Computed values

Compound & Case & Method & Remark & Log10 of the net rate per site in s⁻¹, ignoring competing reactions (150 °C) & Log10 of the net rate per site in s⁻¹, ignoring competing reactions (250 °C) & Log10 of the net rate per site in s⁻¹, ignoring competing reactions (350 °C) \\
\hline
a-Si$_3$N$_4$ slab terminated by NH$_2$ (4.3 nm⁻²) and NH (4.3 nm⁻²) & reaction N-H* + Ru(EtCp)(dmpd) → N-Ru(EtCp)* + Hdmpd (Ru(EtCp)(dmpd) = (2,4-dimethylpentadienyl)(ethylcyclopentadienyl)ruthenium) at a full inhibitor layer of acetic acid (bound by AcOH + NH2* → C2H3O2* + NH3; 4.3 per nm²), less one molecule per cell,, 1.16 nm² cell, gas at 10 Pa & transition-state theory on HSE06-D3(BJ)//r2SCAN+rVV10 & not checked against measurements; from a constrained structure, not a true saddle; its edge-sharing tetrahedra may be unusually reactive; one patch of a glass that a learned potential made; the slab has a lower form; with estimated vibrations & -27.3 & -22.3 & -18.8 \\
a-SiO$_2$ slab with 4.1 surface OH per nm² & reaction [C2H3O2]* + Mo(C6H6)2 → [C2H3O2]Mo(C6H6)* + C6H6 at a full inhibitor layer of acetic acid (bound by AcOH + OH* → C2H3O2* + H2O; 3.4 per nm²), 1.45 nm² cell, gas at 10 Pa & transition-state theory on rev-vdW-DF2//r2SCAN+rVV10 & not checked against measurements; a structure isn't fully relaxed; from a constrained structure, not a true saddle; one patch of a glass that a learned potential made; the slab has a lower form; with estimated vibrations & -16.7 & -13.6 & -11.5 \\
pristine Ru(0001) & reaction Hf(NMe2)4 → Hf(NMe2)3* + NMe2* (Hf(NMe2)4 = tetrakis(dimethylamido)hafnium) at a full inhibitor layer of 1,3-dimethylimidazol-2-ylidene (bound by IMe → C5H7N2* + ½ H2; 3.8 per nm²), less one molecule per cell,, 1.57 nm² cell, gas at 10 Pa & transition-state theory on rev-vdW-DF2//r2SCAN+rVV10 & not checked against measurements; from a constrained structure, not a true saddle; the final products' energy is unknown; with estimated vibrations & -60.7 & -50.4 & -43.3 \\